First-principles data

CaLaMg2 (space group P4/mmm) by r²SCAN → 5d orbital population per La atom (occupied states) 3.0, lanthanum 5d band centre (filled states only, Fermi level at zero) -1.06 eV, 4f orbital population per La atom (occupied states) 0.1, lanthanum 4f band centre (filled states only, Fermi level at zero) -0.58 eV
Ba<sub>2</sub>InBi<sub>2</sub> (space group P4/mbm, tetragonal) by r²SCAN+rVV10 → bulk modulus K 32 GPa